Simulation summary

an O vacancy with added N near the interface of Al2O3 on Ge(001), 0.4 Å into the amorphous Al2O3 from interface 1, the upper (001) face of Ge against Al2O3 | HSE06 hybrid DFT (remark: one site in one model) | integrated spin density in charge state +1 0.00 Bohr magnetons | nearest-neighbor distance of the N atom, to Ge, charge state +1 1.809 Å | IAO atomic charge of N for the defect in charge state +1 -0.95 e
hydroxylated wurtzite ZnO(0001) with a bridging OH density of 5.6 × 10¹⁴ cm⁻², O atom (bonded to C, and to Zn of the surface; O-C 1.17 Å, O-surface Zn 2.27 Å) of intact adsorbed Mo(CO)6, coverage 0.92 × 10¹⁴ cm⁻² | PBEsol ΔSCF on r²SCAN+rVV10 geometries (remark: its lab check passed, but had no case like this; the slab has an unscreened polarization field; the slab's own field lowers the top's lines by roughly 0.2 eV against the substrate's; a bond of the surface opens) | O 1s BE (vs. E_vac of the adsorbate-free surface, one-point calibration to experiment) 536.14 eV | O 1s chemical shift referenced to the substrate's own O 1s line 2.62 eV